DFT results

Within HSE06-D3(BJ) on r2SCAN+rVV10 geometries, a parallel bilayer of CdI2-type ZnCl2 on H-MoTe2 in AbA CaB stacking (stacking order: bottom → top, anions: uppercase, in-plane lattices: strained to match) (remark: not checked against measurements; sensitive to the layer spacing, which this method didn't relax) is found to have a ΔE relative to AbA BcA stacking of 12.28 meV per unit cell.